## tetragonal (P42/nmc) ZrO2:Ca with Ca at a cation-site fraction of 6.25% and compensating V_O at an O-site fraction of 3.12%, clamped to the polar phase's (111) plane at 0% biaxial strain, in its own lowest orientation, one quasi-random Zr30Ca2O62 cell
DFT (PBEsol) results
remark: not checked against measurements
one third of the trace of the optical dielectric tensor: 5.41

## substitutional Zn on an Hf site near the amorphous HfO2/amorphous InGaZnO4 interface, 0.5 Å into the amorphous HfO2 from interface 2, at a site bonded to 8 O
HISS results
remark: one site in one model; involves a charge at which the stack's own anions bond to each other; not converged with the cell's size; the same calculation in HSE06 missed its lab check
(0/-2) charge transition level above the VBM of amorphous InGaZnO4: 2.33 eV

## Ru(acac)2(CO)2 adsorbed on Ru(10-15) precovered with 1.2 acac per nm², 1.69 nm² cell, acac: acetylacetonate
RPBE//rev-vdW-DF2 results
remark: the same calculation in rev-vdW-DF2 missed its lab check on clean surfaces
adsorption energy (negative values indicate binding): 1.72 eV

## SiH2I2 adsorbed on H-terminated Si(110), with one H on each top Si atom, coverage 0.80 per nm², intact
r2SCAN+rVV10 results
remark: not checked against measurements
E_ads (negative for stable adsorption): -0.36 eV

## tetragonal MgZnSe2 in P-4m2, substitutional Zr on the Mg site (Zr_{Mg}), an ordered alloy
hybrid DFT (HSE06) results
upper limit of the stable charge-state range: 2 e
q_min (lowest stable charge state): 0.00 e

## C_Si near the SiO2/4H-SiC polar-face interfaces (model 3), 3.8 Å into the 4H-SiC from interface 2, the C face, (000-1), of 4H-SiC against SiO2, at a site bonded to 4 C, Fermi level at the VBM of 4H-SiC, against graphite and Si
DFT (r2SCAN) results
remark: one site in one model; not checked against measurements
E^f (q = 0): 3.99 eV

## MoOCl4* → MoCl4* + O* on Mo(321) precovered with 7.2 CH3/nm², 1.11 nm² cell
harmonic transition-state theory on rev-vdW-DF2 results
remark: this method missed its lab check on clean surfaces' barriers; the barrier may be too high, as the path starts above the reactants' lowest state; the layer rearranges into a higher form than its reference, and a lower one may exist; the search may have missed a lower arrangement of the layer; any barrier to entering the layer is left out; may be too fast, as any rise to the separated fragments isn't counted
log10 of the reactive sticking probability at 300 °C, assuming no blocking by the layer: 0.0

## hydroxylated monoclinic HfO2(-111), with 2.3 terminal OH, 2.3 bridging OH and 2.3 H2O per nm², recoil ejection of Hf from the surface, kick along the outward normal to the Hf atom, which has 6 Hf-O bonds to the surface and lies 2.31 Å below the highest atom, 1.31 nm² cell at 0 K, one trajectory after a recoil of 20.85 eV, the departing fragment being the kicked atoms with any ligands that hung on them, less any that have broken away
r2SCAN molecular dynamics results
remark: may be off, as the trajectory didn't conserve energy well
inward force on the departing fragment at 11.8 fs: 7.15 eV/Å
inward force on the departing fragment at 23.8 fs: 8.19 eV/Å
inward force on the departing fragment at 35.8 fs: 7.54 eV/Å
inward force on the departing fragment at 52.3 fs: 4.44 eV/Å
inward force on the departing fragment at 70.3 fs: 5.41 eV/Å
inward force on the departing fragment at 94.3 fs: 3.16 eV/Å

## Si dangling bond (backed by two O and one Si) with added Br near the interface of SiO2 on Si(110), 1.4 Å into the amorphous SiO2 from interface 1
DFT (r2SCAN) results
remark: one site in one model; the site was built around H, so may be tight; a lower structure may be missing; not checked against measurements
passivation energy relative to Br2 molecules (negative if exothermic) with the Fermi level at Si midgap: -2.19 eV
passivation energy with HBr, releasing 1/2 H2 (negative if exothermic, Fermi level at Si midgap): -1.66 eV

## indium monophosphide, In on the P site (In_{P}), charge +3, spin 1/2, about Cs symmetry, nucleus: P with 4 In at 2.56 to 2.60 Å, 3.31 Å from the atom with the most spin, mean of 2 alike
PBEsol on HSE06 geometries results
remark: this charge is never the stable one
Voronoi spin population of the atom: 0.070 electrons

## beta-trisilicon tetranitride, substitutional Se on the N site (Se_{N}), 2c (on the threefold axis) N site, charge -1, no free-carrier scattering, 1e20 defects/cm³, averaged over directions
HSE06 (partly with r2SCAN force constants) + T-matrix and Boltzmann transport results
remark: the same calculation in r2SCAN missed its lab check on dopants that give free carriers; the defect's scattering is probably a little low; may not be converged in the phonon mesh; this method makes the pure crystal's conductivity far too high
increase in thermal resistivity at 300 K: 8.7 m K/kW

## corundum (aluminum(III) oxide), substitutional Ta on the Al site (Ta_{Al}), charge +1, spin 1/2, about C1 symmetry, nucleus: Ta with 6 O at 1.91 to 2.09 Å, part of the defect and with the most spin
PBEsol on HSE06 geometries results
remark: transition-metal guests' couplings missed their lab check; the orbital term is left out, and may be large; the isotropic part lacks core polarization
dipolar hyperfine coupling constant of ¹⁸¹Ta (T in A∥ = a_iso + 2T): -87.6 MHz

## 4H-carborundum, S-F pair (S_{C}–F_{i}), in its lowest form at each charge
hybrid DFT (HSE06) results
remark: not checked against measurements
formation enthalpy change ΔHf of the defect (q = +1, EF = E_VBM) at -1.5% hydrostatic volumetric strain: 379 meV
formation enthalpy change ΔHf of the defect (q = +1, EF = E_VBM) at +1.5% hydrostatic volumetric strain: -367 meV
change in defect formation energy at -2% biaxial strain in the (001) plane for charge state +1, with the Fermi level at the VBM: 961 meV
change in defect formation energy at +2% biaxial strain in the (001) plane for charge state +1, with the Fermi level at the VBM: -758 meV
strain-induced shift in formation energy for the lowest-energy defect orientation, uniaxial stress along [100], -1% strain, q = +1, EF = E_VBM: 238 meV
strain-induced shift in formation energy for the lowest-energy defect orientation, uniaxial stress along [100], +1% strain, q = +1, EF = E_VBM: -136 meV

## Pca2₁ Hf0.5Zr0.5O2 with Sr on 6.25% and Ta on 12.5% of the cation sites, stress-free, one quasi-random Hf13Zr13Ta4Sr2O64 cell
DFT-LDA results
remark: not checked against measurements
lattice parameter a: 5.205 Å
b lattice parameter: 5.008 Å
c-axis lattice constant: 5.057 Å

## indium zinc oxide (amorphous, 1 In per 5 Zn), Zn atom (bonded to 4 O; 3.72 Å from the defect) at an O vacancy (charge 0; the missing O was bonded to 2 In and 2 Zn; nearest metals In at 1.2 Å, Zn at 2.0 Å, In at 2.5 Å, Zn at 2.7 Å and Zn at 3.6 Å)
DFT (r2SCAN) results
remark: not checked against measurements; a learned potential made the glass; with the core hole its sign may differ
Zn 1s binding energy shift in the initial-state approximation, relative to the Zn mean in the pristine film: -0.19 eV
initial-state ΔBE(Zn 1s) vs. the same atom without the defect: -0.16 eV

## indium gallium oxide (amorphous, 1 In per 1 Ga), O atom (neighbours Ga at 1.88 Å (which has 4 O), In at 2.08 Å (4 O), In at 2.13 Å (4 O); 2.35 Å from the defect) at an O vacancy (charge 0; the missing O was bonded to 3 In and 1 Ga; nearest metals In at 1.6 Å, In at 2.0 Å, Ga at 2.4 Å, In at 2.4 Å and In at 3.7 Å)
HSE06 on r2SCAN geometries results
remark: such values missed their lab check; a learned potential made the glass
nuclear quadrupole coupling constant C_Q of ¹⁷O: 6.10 MHz
quadrupolar asymmetry: 0.21